First-principles data

VS2 in P-3m1
functional: PBE+D3(BJ)
elastic constant C13: 17.89 GPa
elastic constant C33: 56.41 GPa
elastic constant C44: 26.42 GPa
Voigt-Reuss-Hill Poisson ratio ν_VRH: 0.181

GeSi2C2Sn in Cm, under uniaxial strain of +1% in the [010] direction
functional: PBEsol
DOS within ~0.2 eV of E_F: 0.101 states/eV per atom
E(ε) − E(0): 0.601 meV per atom
σ_uniaxial (tensile > 0): 1.392 GPa

Mo3Ti4N7 in C2/m, using the Zr3Ti4N7 cell parameters
functional: PBEsol
nearest-neighbor distance averaged over all atoms: 2.121 Å
mean Mo-site bond distance (CN = 6): 2.229 Å

WSeTe, nanosheet, in-plane uniaxial ε = +2%, ⊥ shortest lattice translation, other dimensions kept constant
functional: PBEsol
m_h* (harmonic average over directions): 0.425 m0
E(ε) − E(0): 4.147 meV per atom
σ_2D (uniaxial, tensile positive): 2.097 N/m

zinc-blende SiGe in F-43m
functional: revPBE
computed band gap E_g: 0.62 eV
experiment: Si0.5Ge0.5 (alloy, amorphous): optical gap 1.45 eV (film, hydrogenated a-Si,Ge:H, about 50 at.% Ge, glow discharge, Tauc plot)

MoW3Se6Te2, sheet, +2% uniaxial strain in its plane, at right angles to a shortest lattice vector, other dimensions held
functional: PBEsol
computed band gap E_g: 1.34 eV

CdZn6O7 in Imm2, +0.8% equibiaxial strain in (010)
functional: PBEsol
m_h* (harmonic average over directions): 0.213 m0
E(ε) − E(0): 0.845 meV per atom
average in-plane stress (tensile positive): 1.524 GPa

wurtzite InP in P63mc
functional: r²SCAN+D3(BJ)
Debye characteristic temperature from elastic data: 302.8 K
experiment: InP (F-43m): Debye temperature 422 K (300 K, calorimetric)

PbZrO3 in Amm2, under an applied pressure of 6 GPa
functional: r2SCAN
computed min. direct gap: 3.293 eV

Tl2AgTiF6 in Fm-3m, +1.5% biaxial strain in the (001) plane
functional: PBE
remark: doubtful
DOS within ~0.2 eV of E_F: 0.636 states/eV per atom

PbSb2O6-type SrSb2O6 in P-31m, -1.2% equibiaxial strain in (0001)
functional: PBE0@PBE
computed min. direct gap: 5.654 eV

CoNiAl2 in P4/mmm, +2.4% biaxial strain in the (100) plane, other dimensions held
functional: PET-OMAD-S (machine-learned potential)
E(ε) − E(0): 14.40 meV per atom
average in-plane stress (tensile positive): 7.928 GPa